Ba₂AsI [R3̄m] by PBEsol → effective mass of electrons 0.41 m₀
Li₅YO₄ [C2/m] by r²SCAN+D3(BJ) → effective mass of electrons 0.72 m₀